Calculated properties

tetragonal Ca<sub>3</sub>SnSe<sub>4</sub> (space group P4/mmm, #123)
functional: derived from AMSET without the carriers' screening of phonons (r²SCAN's bands fitted to HSE06's, with spin-orbit coupling), and from the phonons' Boltzmann equation (r²SCAN+rVV10)
peak p-type ZT at 600 K with the lattice thermal conductivity scaled from 300 K: 0.236

tetragonal LiZn<sub>2</sub>InTe<sub>4</sub> (space group I-42m, #121), carriers: holes, per-atom: 0.05
functional: r2SCAN
r2SCAN superconducting transition temperature at a doping of 0.05 holes per atom: 0.0 K
r2SCAN superconducting transition temperature from anisotropic theory with 0.05 holes per atom: 0.0 K
λ (r2SCAN, 0.05 holes/atom): 0.234
logarithmic average frequency of the Eliashberg function α²F(ω) from r2SCAN with 0.05 doped holes per atom: 8.3 meV

monoclinic Ba<sub>2</sub>MnO<sub>3</sub> (space group C2/c, #15)
functional: harmonic phonons (r²SCAN+U, with PBEsol+U's Born charges)
lowest q = 0 optical phonon wavenumber at the r2SCAN+U level (negative for an unstable mode): 56 cm⁻¹
r2SCAN+U wavenumber of the highest optical mode at Γ excluding the non-analytical term: 591 cm⁻¹
min ω<sub>ph</sub>(q) over cell-doubling q (r2SCAN+U, < 0 if imaginary): 34 cm⁻¹
imaginary soft-mode frequency from r2SCAN with a Hubbard U correction (most negative value, 0 if none): 0 cm⁻¹
highest r2SCAN+U phonon frequency: 606 cm⁻¹
r²SCAN+U mean phonon frequency ⟨ω⟩: 221 cm⁻¹

La2Zr2O5S2 (space group I4/mmm)
functional: r²SCAN with independent particles and HSE06's gap, at long wavelengths
independent-particle birefringence Δn in the long-wavelength limit: 0.009
index of refraction n(λ → ∞) at the independent-particle level: 2.20

rhombohedral LuBiO<sub>3</sub> (space group R3c, #161)
functional: r²SCANh
computed min. direct gap: 4.48 eV
computed band-gap energy (incl. SOC): 3.85 eV
theoretical density: 9.34 g/cm³
energy relative to competing phases: 46 meV per atom

Be5Te3Se2 (space group C2), gap: HSE06, wavelength: 292, thickness: 500
functional: r²SCAN with independent particles and HSE06's gap
difference in optical absorption threshold between polarizations: 0.28 eV
α(292 nm): 1.83 per μm
photovoltaic efficiency limit for an absorber thickness of 500 nm: 0.2 %
IPA optical dielectric constant: 6.40
Abbe no.: 17.6

monoclinic Cu<sub>2</sub>ZnIn<sub>2</sub>S<sub>5</sub> (space group Cm, #8)
functional: HSE06+D3
computed energy gap: 1.32 eV

monoclinic Sc<sub>3</sub>Hf<sub>4</sub>N<sub>8</sub> (space group C2/m, #12)
functional: phonons alone in r²SCAN, at 300 K
electron mean free path λ at 300 K (r2SCAN): 13.1 nm